First-principles data

When the (0001) surface of SnGe (P63/mmc) (7.1 Å film, hydrogen-capped) is calculated with HSE, the ionization potential is 4.87 eV.

When neutral V_{O} in Zr4CO (No. 30) (24-atom cell, μi = μi(pure element)) is calculated with DFT-LDA (remark: doubtful: it includes the strain energy of another functional's geometry), the formation energy is 6.52 eV.

We ran GGA-PBEsol on Pd_{Bi} in Bi2O2Te (No. 139) (substitution level 1/10) and found that its substitution energy is 1.51 eV.

We ran r²SCAN+D3(BJ) on a 2D sheet of NbMoS2Se2 (No. 12) (layer count 2) and found that its mean distance to the nearest neighbour is 2.458 Å, its height between the outermost atoms is 9.745 Å and its mean spacing of the layers is 6.289 Å.

When Zn substituting for Ga in La5Ru3Ga2 (I213) (1 in 8) is calculated with r²SCAN+D3(BJ)-ATM, the largest spin moment on one atom is 0.035 μB.

When the (010) surface of Cd3ZnSe3Te (Cm) (4.3 Å film) is calculated with r²SCAN+rVV10, the calculated band gap is 2.63 eV.

When Sc_{In} in InAl3N4 (No. 65) (substitution level 1/4) is calculated with GW (G0W0 from r²SCAN), the calculated widest gap near the Fermi level is 4.571 eV and the calculated gap between filled and empty levels is 4.571 eV.

When the (110) surface of Hf3Cu (P4/mmm) (4.4 Å film) is calculated with GGA-PBEsol, the surface energy is 1.83 J/m2.